Computed values

| crystal | symmetry | case | theory | remark | result |
|---|---|---|---|---|---|
| SrGa2P2 | P63/mmc | on the lattice of SrAl2P2 | HSE06 | - | calculated direct band gap 1.172 eV; optical transition energy (median) 4.267 eV |
| CoIr2Fe | Pmmn | - | PBEsol+DMFT | - | max. long-lived d moment (PM state) 1.252 μB; instantaneous d-shell moment (maximum over sites) 2.133 μB; mass enhancement m*/m 2.029 |
| ScY2LaP4 | Imma | ordering with Imma symmetry, 62% of pairs unlike | PET-OMat-S (machine-learned potential) | - | transverse elastic wave velocity in the polycrystal 3.387 km s⁻¹; Debye characteristic temperature from elastic data 392.3 K |
| Kr | P6_3/mmc | - | HSE06+D3 | - | mean atomic volume 57 Å³ per atom |
| Co2RhTa | P4/mmm | biaxially strained by -3% in the (100) plane | r²SCAN | - | c-axis lattice parameter 3.561 Å; ρ 13.57 g/cm^3; average nearest-neighbor distance ⟨dNN⟩ 2.534 Å; distance from cobalt to the closest atom in its first coordination shell 2.534 Å; maximum first-shell Co–neighbour separation r_max 2.629 Å; strain along the (100) plane normal 2.908 % |
| WCoY2O6 | R-3 | AFM, alternating (10-11) planes | r²SCAN | - | largest single-site spin moment (m_max) 2.046 μB |
| MoWNbTe6 | P3m1 | - | rVV10 | - | density of states within about 0.2 eV of the Fermi energy 0.406 states/eV per atom; arithmetic mean of the Voigt and Reuss shear moduli 23.41 GPa; Hill-averaged Young's modulus 58.73 GPa; C11 107.3 GPa; C12 33.00 GPa; C13 19.83 GPa |
| Pb3O4 | Pbam | - | r²SCAN | - | hole eff. mass (directional harmonic avg.) 0.542 mₑ |
| Pd4NiPt5 | P4/mmm | - | PET-OMat-S (machine-learned potential) | - | arithmetic mean of the Voigt and Reuss shear moduli 53.55 GPa; Hill-averaged Young's modulus 147.8 GPa; C11 308.3 GPa; C12 140.0 GPa; C13 178.9 GPa; C33 240.2 GPa |
| AlLiSe2 | I-42d | uniaxial [100] strain of -0.8% | SCAN | - | electron band mass 0.40 mₑ |
| ordered In0.5Ga0.5Bi | P3m1 | - | PBEsol | - | E_form 0.1 eV per atom |
| Sr2CaGa2As4 | C2/m | - | HSE06 | - | calculated energy gap 0.4 eV |
| TaRh2 | Immm | - | r²SCAN | - | ρ 14.20 g/cm^3; average nearest-neighbor distance ⟨dNN⟩ 2.717 Å; lattice constant a 2.863 Å; b-axis length 3.680 Å; c-axis lattice parameter 8.585 Å; mean Rh-site bond distance (CN = 12) 2.781 Å |
| Ga3Al3Ag2Fe | P-62m | - | PBEsol | - | ρ 6.692 g/cm^3; average nearest-neighbor distance ⟨dNN⟩ 2.561 Å; lattice constant a 7.234 Å; c-axis lattice parameter 3.076 Å; mean Ag-site bond distance (CN = 9) 2.754 Å |
| CeY2In3 | P4/mmm | - | PET-OMat-S (machine-learned potential) | - | arithmetic mean of the Voigt and Reuss shear moduli 29.72 GPa; Hill-averaged Young's modulus 74.60 GPa; C11 70.78 GPa; C12 29.00 GPa; C13 46.35 GPa; C33 82.46 GPa |
| IrSbTe | P2_13 | biaxially strained by +2% in the (111) plane | HSE06 | - | calculated direct band gap 1.572 eV; hole eff. mass (directional harmonic avg.) 0.258 mₑ; mean in-plane stress σ∥ (positive = tensile) 5.024 GPa |
| PbHgLa | P6_3mc | - | HSE06 | - | density of states within about 0.2 eV of the Fermi energy 0.567 states/eV per atom; arithmetic mean of the Voigt and Reuss shear moduli 19.19 GPa; Hill-averaged Young's modulus 51.17 GPa; C11 79.09 GPa; C12 58.32 GPa; C13 31.34 GPa |
| ordered Mg0.875Cd0.125 | P-6m2 | - | PBEsol | doubtful | density of states within about 0.2 eV of the Fermi energy 0.324 states/eV per atom |
| SnZr3Se6Te2 | P1 | at a pressure of 1 GPa | r²SCAN+D3(BJ) | - | density of states within about 0.4 eV of the Fermi energy 0.198 states/eV per atom |
| ordered Na0.75Li0.25O | Amm2 | - | r²SCAN | doubtful: it relaxed to a cell whose proportions differ from the given one's by over 8% | electron band mass 1.14 mₑ |
| BiSn4In2Ni6Sb | P1 | - | PET-OMat-S (machine-learned potential) | - | mean atomic volume 19 Å³ per atom |
| MgZrRuRh | F-43m | - | PET-MAD-S 1.6 (machine-learned potential) | - | mean atomic volume 16 Å³ per atom |
| Si-V | - | input structure: Cmcm, No. 63 | r²SCAN+D4 | - | density of states within about 0.4 eV of the Fermi energy 0.364 states/eV per atom; ΔE relative to P6/mmm 2.30 meV/atom |
| Ir9MnV2 | P4/mmm | - | HSEsol | not the ground state | calculated energy gap 0.0 eV |